monoclinic Y2Co2RhPb (C2/m, No. 12) / DFT (PBEsol) / formation enthalpy -0.25 eV per atom
trigonal tin selenide (SnSe) (P3m1, No. 156) / RPA@r2SCAN / formation enthalpy -0.38 eV per atom; vs expt.: SnSe (Pnma): formation enthalpy = -21.5 kcal/mol (298 K)
orthorhombic LaLiZn2Al (Imm2, No. 44) / OFR2 (remark: doubtful: it includes the strain energy of another functional's geometry) / formation enthalpy -0.25 eV per atom
monoclinic HfZrZnN (C2/m, No. 12) / PET-OMat-S (machine-learned potential) / formation enthalpy -1.02 eV per atom